First-principles data

Task: estimate the r2SCAN result for VO2(M1) (P21/c).
Answer: largest atom-resolved magnetic moment 0.86 μ_B, saturation magnetic polarisation J$_{s}$ 0.40 T, abs((N_↑ − N_↓)/(N_↑ + N_↓)) at E$_{F}$ 100 % and energy of the lowest non-ferromagnetic order relative to the ferromagnetic state 55 meV per magnetic atom

Task: estimate the r2SCAN+rVV10 result for Bi$_{4}$Au$_{3}$Gd$_{3}$ (I$\bar{4}$3d).
Answer: largest atom-resolved magnetic moment 7.09 μ_B, saturation magnetic polarisation J$_{s}$ 0.00 T and energy of the lowest non-ferromagnetic order relative to the ferromagnetic state -10 meV per magnetic atom

Q: What does PBE give for Fe$_{2}$RbS$_{3}$ (Cmcm)?
A: The largest atom-resolved magnetic moment is 2.31 μ_B, the saturation magnetic polarisation J$_{s}$ is 0.00 T and the energy of the lowest non-ferromagnetic order relative to the ferromagnetic state is -219 meV per magnetic atom.

Task: estimate the r2SCAN+U result for manganese(III) oxide hydroxide (Pmn2$_{1}$).
Answer: largest atom-resolved magnetic moment 3.32 μ_B, saturation magnetic polarisation J$_{s}$ 0.00 T and energy of the lowest non-ferromagnetic order relative to the ferromagnetic state -32.5 meV per magnetic atom

Task: estimate the r2SCAN+rVV10 result for MoNbSr$_{2}$O$_{6}$ (I4/m).
Answer: largest atom-resolved magnetic moment 1.36 μ_B and saturation magnetic polarisation J$_{s}$ 0.00 T

Q: What does r2SCAN+U give for V$_{2}$CrScO$_{6}$ (R3)?
A: The largest atom-resolved magnetic moment is 2.43 μ_B, the saturation magnetic polarisation J$_{s}$ is 0.00 T and the energy of the lowest non-ferromagnetic order relative to the ferromagnetic state is -8.5 meV per magnetic atom.

Q: What does r2SCAN give for Cr$_{2}$CuSe$_{3}$Cl (R$\bar{3}$m)?
A: The largest atom-resolved magnetic moment is 2.93 μ_B, the saturation magnetic polarisation J$_{s}$ is 0.48 T and the energy of the lowest non-ferromagnetic order relative to the ferromagnetic state is 13 meV per magnetic atom.
As measured, Cr2CuSe3Cl (spinel, Fd-3m) has a saturation moment per atom of 0.629 μB.

Task: estimate the r2SCAN result for Co$_{3}$Fe$_{2}$Mn (Cmmm).
Answer: largest atom-resolved magnetic moment 3.27 μ_B, saturation magnetic polarisation J$_{s}$ 2.36 T, abs((N_↑ − N_↓)/(N_↑ + N_↓)) at E$_{F}$ 81 % and energy of the lowest non-ferromagnetic order relative to the ferromagnetic state 180 meV per magnetic atom

Q: What does r2SCAN give for Al$_{5}$Co$_{2}$Zr (I4/mmm)?
A: The largest atom-resolved magnetic moment is 0.28 μ_B, the saturation magnetic polarisation J$_{s}$ is 0.05 T, the abs((N_↑ − N_↓)/(N_↑ + N_↓)) at E$_{F}$ is 18 % and the energy of the lowest non-ferromagnetic order relative to the ferromagnetic state is 3 meV per magnetic atom.

Q: What does r2SCAN give for GdHTe (P6$_{3}$/mmc)?
A: The largest atom-resolved magnetic moment is 6.91 μ_B, the saturation magnetic polarisation J$_{s}$ is 0.00 T and the energy of the lowest non-ferromagnetic order relative to the ferromagnetic state is -10 meV per magnetic atom.

Task: estimate the r2SCAN result for EuB$_{2}$O$_{3}$F$_{2}$ (P6$_{3}$cm) (remark: the magnetic order is undecided).
Answer: largest atom-resolved magnetic moment 6.80 μ_B, saturation magnetic polarisation J$_{s}$ 1.03 T and energy of the lowest non-ferromagnetic order relative to the ferromagnetic state 0.0 meV per magnetic atom

Q: What does PBE give for CuCs$_{2}$F$_{6}$ (I4/mmm)?
A: The largest atom-resolved magnetic moment is 0.44 μ_B, the saturation magnetic polarisation J$_{s}$ is 0.06 T and the energy of the lowest non-ferromagnetic order relative to the ferromagnetic state is 0.0 meV per magnetic atom.